Computed values

α-quartz silica in P3$_2$21, point defect C$_\text{O}$, charge 0, spin 1, about C1 symmetry, nucleus: O with 2 Si at 1.61 Å, 3.3 Å from the atom with the most spin | HSE06 | principal ¹⁷O hyperfine value (smallest in size) -1.92 MHz | principal ¹⁷O hyperfine value (middle in size) -1.95 MHz | principal ¹⁷O hyperfine value (largest in size) -4.29 MHz | core-polarization part of the isotropic ¹⁷O hyperfine coupling 0.40 MHz